At the r2SCAN level, Ag4Zn7Ga [P-3m1] (remark: metallic, and in good metals electrons carry most of the heat) shows a bulk-to-shear modulus ratio of 5.60, a longitudinal sound velocity of 3.71 km s⁻¹, a transverse wave speed cT of 1.41 km s⁻¹, a Debye sound velocity vD of 1.60 km s⁻¹, a T_Debye of 191 K and a glass limit of κ_lat of 0.58 W/m·K. At the r2SCAN level, iridium diboride [#59] (remark: metallic, and in good metals electrons carry most of the heat) shows a bulk-to-shear modulus ratio of 2.76, a longitudinal sound velocity of 5.89 km s⁻¹, a transverse wave speed cT of 2.91 km s⁻¹, a Debye sound velocity vD of 3.26 km s⁻¹, a T_Debye of 459 K and a glass limit of κ_lat of 1.4 W/m·K. At the r2SCAN+rVV10 level, C8H12N6NiO6 [#14] shows a bulk-to-shear modulus ratio of 3.42, a longitudinal sound velocity of 4.23 km s⁻¹, a transverse wave speed cT of 1.94 km s⁻¹, a Debye sound velocity vD of 2.18 km s⁻¹, a T_Debye of 305 K and a glass limit of κ_lat of 0.99 W/m·K. At the r2SCAN level, Ca2InSn intermetallic [#11] (remark: metallic, and in good metals electrons carry most of the heat) shows a bulk-to-shear modulus ratio of 1.50, a longitudinal sound velocity of 4.16 km s⁻¹, a transverse wave speed cT of 2.47 km s⁻¹, a Debye sound velocity vD of 2.73 km s⁻¹, a T_Debye of 260 K and a glass limit of κ_lat of 0.51 W/m·K. At the r2SCAN level, ZrTiPd2 [P21/m] (remark: metallic, and in good metals electrons carry most of the heat) shows a bulk-to-shear modulus ratio of 3.40, a longitudinal sound velocity of 4.86 km s⁻¹, a transverse wave speed cT of 2.23 km s⁻¹, a Debye sound velocity vD of 2.51 km s⁻¹, a T_Debye of 291 K and a glass limit of κ_lat of 0.78 W/m·K. At the r2SCAN+rVV10 level, HNO3XeF2 [#62] shows a bulk-to-shear modulus ratio of 2.18, a longitudinal sound velocity of 2.70 km s⁻¹, a transverse wave speed cT of 1.44 km s⁻¹, a Debye sound velocity vD of 1.61 km s⁻¹, a T_Debye of 199 K and a glass limit of κ_lat of 0.54 W/m·K. At the r2SCAN+rVV10 level, C6H9GdO9 [#4] shows a bulk-to-shear modulus ratio of 1.58, a longitudinal sound velocity of 4.08 km s⁻¹, a transverse wave speed cT of 2.39 km s⁻¹, a Debye sound velocity vD of 2.65 km s⁻¹, a T_Debye of 374 K and a glass limit of κ_lat of 1.1 W/m·K. According to r2SCAN, ScAgGa2 intermetallic [#123] (remark: metallic, and in good metals electrons carry most of the heat) has a bulk-to-shear modulus ratio of 1.90, a longitudinal sound velocity of 4.71 km s⁻¹, a transverse wave speed cT of 2.62 km s⁻¹, a Debye sound velocity vD of 2.92 km s⁻¹, a T_Debye of 335 K and a glass limit of κ_lat of 0.82 W/m·K. According to r2SCAN, Sr6Pd2Au intermetallic [#162] (remark: metallic, and in good metals electrons carry most of the heat) has a bulk-to-shear modulus ratio of 2.35, a longitudinal sound velocity of 3.01 km s⁻¹, a transverse wave speed cT of 1.57 km s⁻¹, a Debye sound velocity vD of 1.75 km s⁻¹, a T_Debye of 153 K and a glass limit of κ_lat of 0.29 W/m·K. According to r2SCAN, Nb6WMo5 intermetallic [#71] (remark: metallic, and in good metals electrons carry most of the heat) has a bulk-to-shear modulus ratio of 2.95, a longitudinal sound velocity of 5.74 km s⁻¹, a transverse wave speed cT of 2.77 km s⁻¹, a Debye sound velocity vD of 3.11 km s⁻¹, a T_Debye of 363 K and a glass limit of κ_lat of 0.96 W/m·K. At the r2SCAN level, the scandium niobium nitride Sc5NbN6 [#12] (remark: metallic, and in good metals electrons carry most of the heat) shows a bulk-to-shear modulus ratio of 1.30, a longitudinal sound velocity of 9.71 km s⁻¹, a transverse wave speed cT of 5.98 km s⁻¹, a Debye sound velocity vD of 6.60 km s⁻¹, a T_Debye of 880 K and a glass limit of κ_lat of 2.4 W/m·K. According to r2SCAN, the barium lanthanum oxide Ba4LaO5 [#79] (remark: metallic, and in good metals electrons carry most of the heat) has a bulk-to-shear modulus ratio of 1.95, a longitudinal sound velocity of 4.49 km s⁻¹, a transverse wave speed cT of 2.47 km s⁻¹, a Debye sound velocity vD of 2.76 km s⁻¹, a T_Debye of 301 K and a glass limit of κ_lat of 0.71 W/m·K.